Task: estimate the r²SCAN with semicore states result for an O atom (bonded to 2 In, 1 Ga and 1 Zn at 1.91 to 2.55 Å) in amorphous InGaZnO₄ with a low mass density of 5.53 g cm⁻³ (quenched, defect-free, sample ID 1) (remark: such values missed their lab check; a learned potential made the glass).
Answer: ¹⁷O quadrupole coupling C_Q (eQV_zz/h) 2.92 MHz